{"formula": "AlMe2Cl adsorbed on bare monoclinic WO3(001)", "case": "molecular adsorption, coverage 0.92 nm⁻²", "xc": "ωB97M-V//r2SCAN+rVV10", "remark": "not checked against measurements; counts from the monomer, though the vapour can be largely dimers; at best metastable, as a reacted form is lower in r2SCAN+rVV10", "adsorption energy (negative if bound) [eV]": -1.66}
{"formula": "cyclo-CH(SiCl3)CHCHCHCH adsorbed on the Ni/Si-terminated NiSi(111) surface", "xc": "r2SCAN+rVV10//rev-vdW-DF2", "remark": "the same calculation in rev-vdW-DF2 missed its lab check", "adsorption energy E_ads (negative = bound) [eV]": -2.27, "formation energy with HCl(g), SiH4(g), CH4(g) and H2(g) as reference species [eV]": 1.81}
{"formula": "Al(Me-amd)(CH3)2 on the Al/Ir-terminated IrAl(110) surface", "case": "Me-amd: N,N'-dimethylacetamidinate", "xc": "RPBE//rev-vdW-DF2", "remark": "the same calculation in rev-vdW-DF2 missed its lab check", "adsorption energy E_ads (negative = bound) [eV]": -0.16, "formation energy referenced to solid Al and gas-phase CH4, NH3 and H2 [eV]": 5.48}
{"formula": "N2O adsorption complex on Si0.5Ge0.5(100)-(2x1) at an hydrogen coverage of one atom per dimer atom", "case": "molecular adsorption, coverage 0.82 nm⁻²", "xc": "r2SCAN+rVV10", "remark": "not checked against measurements; one random arrangement of the alloy; at best metastable, as a reacted form is lower in r2SCAN+rVV10", "adsorption energy (negative if bound) [eV]": -0.19}
{"formula": "SiMe3(NMe2) adsorbed on GaN(0001), with NH2 on three in four of the top Ga atoms and NH3 on the rest", "case": "coverage 0.95 per nm², intact", "xc": "HSE06-D3//r2SCAN+rVV10", "remark": "not checked against measurements; the slab has an unscreened polarization field", "adsorption energy (negative if bound) [eV]": -0.61}
{"formula": "Sn(NMe2)4 adsorbed on hydroxylated monoclinic ZrO2(-111), with 4.5 bridging OH per nm²", "case": "molecular adsorption, coverage 0.75 nm⁻²", "xc": "rev-vdW-DF2//r2SCAN+rVV10", "remark": "not checked against measurements; a bond of the surface opens", "adsorption energy (negative if bound) [eV]": -1.78}
{"formula": "atomic H adsorbed on hydroxylated α-Al2O3(0001), with 15.3 bridging OH per nm²", "case": "at an adsorbate coverage of 0.73 per square nanometre", "xc": "ωB97M-V//r2SCAN+rVV10", "remark": "not checked against measurements", "adsorption energy (negative if bound) [eV]": 0.03, "ΔE_ads relative to ½ H2(g) [eV]": 2.38}
{"formula": "PH3 on Mo(110) with one threefold-hollow O per two surface Mo atoms in a (2×1) arrangement", "case": "molecular adsorption, coverage 0.89 nm⁻²", "xc": "RPBE", "remark": "not checked against measurements", "adsorption energy (negative if bound) [eV]": -0.47}
{"formula": "SiH4 adsorbed on Si(111)-(1×1)-Cl with monolayer Cl termination of the top Si atoms", "case": "molecular adsorption, coverage 0.87 nm⁻²", "xc": "CCSD(T)-corrected RPA+rSE//r2SCAN+rVV10", "remark": "not checked against measurements", "adsorption energy (negative if bound) [eV]": -0.14}
{"formula": "AlMe2Cl adsorbed on hydroxylated wurtzite ZnO(10-10), with 3.0 terminal OH, 3.0 bridging OH and 3.0 H2O per nm²", "case": "molecular adsorption, coverage 0.75 nm⁻²", "xc": "RPBE-D3//r2SCAN+rVV10", "remark": "not checked against measurements; counts from the monomer, though the vapour can be largely dimers; a bond of the surface opens", "adsorption energy (negative if bound) [eV]": -1.78}
{"formula": "MeNH2 adsorbed on bare CoSi2(111), ending in a Si-Co-Si trilayer", "case": "molecular adsorption, coverage 0.91 nm⁻²", "xc": "vdW-DF2", "remark": "not checked against measurements", "adsorption energy (negative if bound) [eV]": -0.80}
{"formula": "NH3 on Cl- and NH-terminated β-Si3N4(0001) (6.0 and 6.0 per nm², respectively)", "case": "molecular adsorption, coverage 0.67 nm⁻²", "xc": "RPA@PBEsol//r2SCAN+rVV10", "remark": "not checked against measurements", "adsorption energy (negative if bound) [eV]": -0.14}
{"formula": "InMe3 adsorbed on bare monoclinic HfO2(001)", "case": "coverage 0.95 per nm², intact", "xc": "r2SCAN+rVV10", "remark": "not checked against measurements; the surface is metastable, as it has a lower form", "adsorption energy (negative if bound) [eV]": -1.69}
{"formula": "NH3 on the clean rutile TiO2(110) surface", "case": "molecular adsorption, coverage 0.87 nm⁻²", "xc": "RPA+rSE@PBEsol//r2SCAN+rVV10", "remark": "this method missed its lab check; depends on the slab's thickness", "adsorption energy (negative if bound) [eV]": -1.50}
{"formula": "CH3 on an otherwise clean W(110) surface", "case": "molecular adsorption, coverage 0.88 nm⁻²", "xc": "rev-vdW-DF2", "remark": "the same calculation in r2SCAN+rVV10 missed its lab check", "adsorption energy (negative if bound) [eV]": -2.71}
{"formula": "BH3 adsorbed on bare Ge(100), with buckled dimers (p(2×2))", "case": "coverage 0.78 per nm², intact", "xc": "ωB97M-V//r2SCAN+rVV10", "remark": "the same calculation in r2SCAN+rVV10 missed its lab check; counts from the monomer, though the vapour can be largely dimers", "adsorption energy (negative if bound) [eV]": -1.36}
{"formula": "SiBr3CH3 adsorbed on the Si-terminated (112) surface of tetragonal WSi2", "xc": "r2SCAN+rVV10//rev-vdW-DF2", "remark": "the same calculation in rev-vdW-DF2 missed its lab check", "adsorption energy E_ads (negative = bound) [eV]": -0.54, "formation energy with CH4(g), SiH4(g), HBr(g) and H2(g) as reference species [eV]": -2.89}
{"formula": "cyclo[CH(SiI3)CHCHCHCH] adsorbed on Ru/Si-terminated CsCl-type RuSi(110)", "xc": "optB88-vdW//rev-vdW-DF2", "remark": "the same calculation in rev-vdW-DF2 missed its lab check", "adsorption energy E_ads (negative = bound) [eV]": -1.55, "formation energy with HI(g), SiH4(g), CH4(g) and H2(g) as reference species [eV]": 2.16}
{"formula": "CH3(ads) on TiN(100) with N/Ti termination", "xc": "rev-vdW-DF2", "remark": "this method missed its lab check", "adsorption energy E_ads (negative = bound) [eV]": -1.82, "formation energy referenced to gas-phase CH4 and H2 [eV]": 0.64}
{"formula": "SiH2F2/NbSi2(10-12) (Si-terminated)", "xc": "rev-vdW-DF2", "remark": "this method missed its lab check; some starts fell apart, so it may be short-lived", "adsorption energy E_ads (negative = bound) [eV]": -0.85, "formation energy taking HF(g), SiH4(g) and H2(g) as reference states [eV]": -3.32}
{"formula": "C2H6 adsorbed on bare bixbyite-structured Y2O3(111)", "case": "molecular adsorption, coverage 0.52 nm⁻²", "xc": "HSE06-D3//r2SCAN+rVV10", "adsorption energy (negative if bound) [eV]": -0.54}
{"formula": "Cu(acac)2 adsorbed on Al-terminated θ-CuAl2(001) precovered with 15.9 Al per nm²", "case": "1.83 nm² cell, acac: acetylacetonate", "xc": "RPBE//rev-vdW-DF2", "remark": "the same calculation in rev-vdW-DF2 missed its lab check on clean surfaces; a bond is so stretched that an adsorbate may be little more than its pieces; an adsorbed state may be short-lived; it may split as it lands", "adsorption energy E_ads (negative = bound) [eV]": -2.57, "adsorption energy difference from the bare surface (positive if weaker) [eV]": -0.51}
{"formula": "trisilylamine adsorbed on Ru(0001), with a quarter layer of O in hcp hollows (2×2)", "case": "coverage 0.99 per nm², intact", "xc": "r2SCAN+rVV10", "remark": "not checked against measurements; at best metastable, as a reacted form is lower in r2SCAN+rVV10", "adsorption energy (negative if bound) [eV]": -1.56}
{"formula": "EtCpH adsorbed on Al/Co-terminated CoAl(110)", "case": "EtCpH: 1-ethylcyclopentadiene", "xc": "optB88-vdW//rev-vdW-DF2", "remark": "the same calculation in rev-vdW-DF2 missed its lab check", "adsorption energy E_ads (negative = bound) [eV]": -1.83, "formation energy referenced to gas-phase CH4 and H2 [eV]": 5.25}
{"formula": "pyridine adsorbed on fluorinated bixbyite In2O3(111), with 3.4 bridging F per nm²", "case": "molecular adsorption, coverage 0.56 nm⁻²", "xc": "HSE06-D3//r2SCAN+rVV10", "remark": "not checked against measurements", "adsorption energy (negative if bound) [eV]": -1.49}
{"formula": "CO2/Ir(111)", "xc": "r2SCAN+rVV10//rev-vdW-DF2", "remark": "the same calculation in rev-vdW-DF2 missed its lab check", "adsorption energy E_ads (negative = bound) [eV]": -0.26, "formation energy taking H2O(g), CH4(g) and H2(g) as reference states [eV]": 2.06}
{"formula": "AlMe2(OiPr) adsorbed on bare NiAl(110)", "case": "coverage 1.08 per nm², intact", "xc": "r2SCAN+rVV10", "remark": "this method missed its lab check; counts from the monomer, though the vapour can be largely dimers", "adsorption energy (negative if bound) [eV]": -2.08}
{"formula": "SiMe3(NMe2) adsorbed on fluorinated β-Ga2O3(010), with 2.9 terminal F and 8.7 bridging F per nm²", "case": "coverage 0.73 per nm², intact", "xc": "RPBE-D3//r2SCAN+rVV10", "remark": "not checked against measurements; the surface is metastable, as it has a lower form", "adsorption energy (negative if bound) [eV]": -1.42}
{"formula": "SiMe3Cl adsorbed on α-cristobalite SiO2(101) with 4.9 Si-CH3 per nm²", "case": "molecular adsorption, coverage 0.61 nm⁻²", "xc": "rev-vdW-DF2//r2SCAN+rVV10", "remark": "not checked against measurements", "adsorption energy (negative if bound) [eV]": -0.31}
{"formula": "BH3/Cu(111)", "xc": "rev-vdW-DF2", "remark": "this method missed its lab check", "adsorption energy E_ads (negative = bound) [eV]": -1.43}
{"formula": "SiI3OH adsorbed on Si-terminated hexagonal MoSi2(10-11)", "xc": "r2SCAN+rVV10//rev-vdW-DF2", "remark": "the same calculation in rev-vdW-DF2 missed its lab check", "adsorption energy E_ads (negative = bound) [eV]": -0.83, "formation energy with H2O(g), SiH4(g), HI(g) and H2(g) as reference species [eV]": -3.79}
{"formula": "Ru(Me-amd)2(CO)2 adsorbed on Al-terminated RuAl(100)", "case": "Me-amd: N,N'-dimethylacetamidinate", "xc": "r2SCAN+rVV10//rev-vdW-DF2", "remark": "the same calculation in rev-vdW-DF2 missed its lab check", "adsorption energy E_ads (negative = bound) [eV]": -2.23, "formation energy with Ru(s), CH4(g), NH3(g), H2O(g) and H2(g) as reference species [eV]": 12.69}